Within ωB97M-V//ωB97X-D3(BJ), the gas-phase dissociative ionization e⁻ + WCl5(OH) → WCl5 + OH⁺ + 2 e⁻ (remark: not checked against measurements) is found to have an Eth (thermochemical, 0 K) of 15.67 eV.